According to perturbation theory (r²SCAN), Si2TeS (Cc, #9) (temperature: 900, bands: hse06, carriers: holes, doping: 19) has an electronic permittivity, as AMSET was given it of 8.0.
At the r²SCANh level, Ag6Sn9GeP12 (I-4, #82) shows a formation energy of -0.04 eV per atom.
According to r²SCAN+rVV10, La4GaTe3 (P2/c, #13) has a formation energy of -1.57 eV per atom.
At the r²SCANh level, RbNbO3 (Cmcm) shows a formation energy of -2.66 eV per atom.